{"compound": "LuCuO₂", "space_group": "P6₃/mmc", "method": "r2SCAN", "lattice parameter along the a axis [Å]": 3.427, "c [Å]": 11.38}
{"compound": "TiCoGe", "space_group": "Pnma", "method": "r2SCAN", "lattice parameter along the a axis [Å]": 6.202, "unit-cell parameter b [Å]": 3.779, "c [Å]": 6.949, "crystal density [g/cm³]": 7.317, "average nearest-neighbour interatomic distance [Å]": 2.437, "closest atom–atom distance [Å]": 2.338}